Computed values

Ca_Rh in Rh3Ti (Pm-3m) (1 in 24) was studied in PBEsol, where its DOS near E_F (about ±0.4 eV) equals 0.873 states/eV per atom.